First-principles data

monoclinic Ca2CuF8(100) (C2/m, No. 12), 8.9 Å film by DFT-PBEsol → largest atomic spin magnetic moment 0.501 μ_B